Calculated properties

1. orthorhombic Na2GeBr4 [#65]: r²SCAN lowest optical phonon at the zone centre (negative if imaginary) -59.38 cm⁻¹, mean electronic relative permittivity 3.543, long-wavelength refractive index (mean over directions) 1.882
2. Pb2Ge2STe3 [R3m], +3.6% biaxial strain in the (0001) plane: GGA-PBEsol lowest optical phonon at the zone centre (negative if imaginary) -61.85 cm⁻¹
3. monoclinic Mg3Te2S [#9]: r²SCAN lowest optical phonon at the zone centre (negative if imaginary) 47.40 cm⁻¹, mean electronic relative permittivity 4.699, long-wavelength refractive index (mean over directions) 2.168
4. B19 TiPd, under biaxial strain of +2.4% in the (100) plane, other dimensions fixed: HSE lowest optical phonon at the zone centre (negative if imaginary) 73.66 cm⁻¹
5. Ga3AlPAs3 [R3m], at 4 GPa: r²SCAN lowest optical phonon at the zone centre (negative if imaginary) 52.54 cm⁻¹
6. YMnAl2 [Cmcm]: r²SCAN lowest optical phonon at the zone centre (negative if imaginary) 116.8 cm⁻¹
7. tetragonal LuLi5F8 [#119]: r²SCAN lowest optical phonon at the zone centre (negative if imaginary) 71.80 cm⁻¹
8. rhombohedral MgSnBr6 [#148]: r²SCAN lowest optical phonon at the zone centre (negative if imaginary) 55.55 cm⁻¹, mean electronic relative permittivity 4.447, long-wavelength refractive index (mean over directions) 2.109
9. trigonal BaPtSeO6 [#149], at the lattice parameters of BaPtTeO6: r2SCAN+D3(BJ) lowest optical phonon at the zone centre (negative if imaginary) 82.11 cm⁻¹, mean electronic relative permittivity 4.442, long-wavelength refractive index (mean over directions) 2.108, birefringence (extraordinary less ordinary index) -0.476
10. A15 V3Sb [#223]: HSE lowest optical phonon at the zone centre (negative if imaginary) -93.16 cm⁻¹
11. monoclinic Zn2Y2Cu2As3P [#8]: GAM lowest optical phonon at the zone centre (negative if imaginary) 41.27 cm⁻¹
12. In2PN [P3m1]: GGA-PBEsol lowest optical phonon at the zone centre (negative if imaginary) 32.85 cm⁻¹
13. rhombohedral NiMoF6 [#148]: HSE lowest optical phonon at the zone centre (negative if imaginary) 98.27 cm⁻¹
14. trigonal Ti5VCN5 [#156]: GGA-PBEsol lowest optical phonon at the zone centre (negative if imaginary) 130.6 cm⁻¹
15. hcp Ag: r²SCAN lowest optical phonon at the zone centre (negative if imaginary) 64.02 cm⁻¹
16. KAgF2 [P63/mmc], -3% biaxial strain in the (11-20) plane: r²SCAN lowest optical phonon at the zone centre (negative if imaginary) 26.13 cm⁻¹, mean electronic relative permittivity 2.578, long-wavelength refractive index (mean over directions) 1.605
17. orthorhombic Ba2AuO3 [#71]: DFT-LDA lowest optical phonon at the zone centre (negative if imaginary) 91.22 cm⁻¹
18. orthorhombic HfSnO4 [#65], -4.5% (001) biaxial strain: GGA-PBEsol lowest optical phonon at the zone centre (negative if imaginary) -45.73 cm⁻¹
19. monoclinic Pb5GeTe6 [#12]: GFN1-xTB (tight binding) lowest optical phonon at the zone centre (negative if imaginary) -144.5 cm⁻¹
20. hexagonal TiBiS2 [#187], +3.6% shear, axes [11-20] and [0001]: PET-OMat-S (machine-learned potential) lowest optical phonon at the zone centre (negative if imaginary) 45.80 cm⁻¹
21. tetragonal SrIrFeB2 [#119]: GGA-PBEsol lowest optical phonon at the zone centre (negative if imaginary) 98.73 cm⁻¹
22. Sr2ScAuO6 [Fm-3m], on the lattice of Ba2ScAuO6: r2SCAN+D3(BJ) lowest optical phonon at the zone centre (negative if imaginary) -133.7 cm⁻¹, mean electronic relative permittivity 5.531, long-wavelength refractive index (mean over directions) 2.352, birefringence (extraordinary less ordinary index) 0.000
23. hexagonal LiBaBi [#194]: GGA-PBEsol lowest optical phonon at the zone centre (negative if imaginary) 51.92 cm⁻¹
24. trigonal Mg2SeTe [#156]: PET-OMAD-S (machine-learned potential) lowest optical phonon at the zone centre (negative if imaginary) 41.92 cm⁻¹, mean lattice thermal conductivity at 300 K 6.900 W/(m K), lattice thermal conductivity across the c axis at 300 K 7.286 W/(m K), lattice thermal conductivity along the c axis at 300 K 6.127 W/(m K), mean lattice thermal conductivity at 300 K with a single isotope of each element 7.161 W/(m K)